Calculated properties

crystal & symmetry & method & result \\
\hline
LiCa$_{2}$Nb$_{3}$O$_{10}$ & P2$_{1}$/c, No. 14 & HSE06 & D$_{calc}$ 4.23 g/cm³; energy relative to competing phases 26 meV per atom \\
CuMg$_{2}$GaS$_{4}$ & Pmn2$_{1}$, No. 31 & r2SCAN+rVV10 & D$_{calc}$ 3.16 g/cm³; energy relative to competing phases 50 meV per atom; cohesive energy 4.03 eV per atom \\